Calculated properties

Si⁰–Si³⁺–O pathway for silicon migration in model A of the Si(110)–SiO₂ interface (case 7: r_Si–Si = 2.34 Å, θ_Si–O–Si = 131°)
functional: HSE06 (CP2K, on a learned potential's structure, auxiliary basis: admm-tz2p, mesh: 2, mesh basis: TZV2P)
E_final − E_initial for the jump: -0.140 eV